Computed values

## α-TeO<sub>2</sub>, lithium substituting for tellurium
HSE06 hybrid DFT results
remark: this charge state isn't settled
Li–O nearest-neighbour bond length for charge -1: 1.88 angstrom
magnitude of the Li displacement from its lattice site for defect charge -1: 0.33 angstrom
Li–O nearest-neighbour bond length for charge -3: 1.90 angstrom
magnitude of the Li displacement from its lattice site for defect charge -3: 0.33 angstrom